First-principles data

Compound & Case & Theory & Remark & ²⁷Al isotropic hyperfine coupling constant [MHz] & ²⁷Al dipolar hyperfine coupling b (A$_∥$ = a$_{iso}$ + 2b) [MHz] \\
\hline
AlN & defect pair of substitutional Li on the Al site and substitutional Sc on the Al site, charge 0, spin 1, about Cs symmetry, nucleus: Al with 4 N at 1.87 to 1.88 Å, 1.88 Å from the atom with the most spin, mean of 2 alike & DD-PBE0 on HSE06 geometries & the isotropic part lacks core polarization & -13.5 & 0.46 \\